Compound & System & Theory & Remark & E$_b$ (>0 bound) vs. interstitial H at 8.6 Å in Si$_{0.5}$Ge$_{0.5}$, E$_F$ = E$_{VBM}$(Si$_{0.5}$Ge$_{0.5}$) [eV] & ΔE$_b$ (positive if bound) with respect to H_i 8.6 Å deep in the Si$_{0.5}$Ge$_{0.5}$, E$_F$ at midgap(Si$_{0.5}$Ge$_{0.5}$) [eV] \\
\hline
a regular Si-Si bond with added H near the interface of SiO2 on relaxed Si0.5Ge0.5(001) & 0.7 Å into the Si0.5Ge0.5 from interface 2 & r²SCAN & one site in one model; not checked against measurements & 0.56 & 0.33 \\